Within HSE06, MgGe<sub>4</sub>V<sub>8</sub>O<sub>16</sub>F<sub>8</sub> [P1] is found to have a calculated band gap of 1.61 eV.